[r2SCAN+rVV10] C22H28Ag2N4O10S2 (P-1, triclinic): elastic constant (C44) = 12.5 GPa, elastic constant (C55) = 28.2 GPa, elastic constant (C66) = 5.4 GPa, elastic constant (C14) = 6.6 GPa, elastic constant (C15) = -12.8 GPa, elastic constant (C16) = -4.4 GPa
[DFT-r2SCAN] IrMgTb4 (F-43m, cubic): elastic constant (C11) = 97.7 GPa, elastic constant (C12) = 41.3 GPa, elastic constant (C44) = 25.3 GPa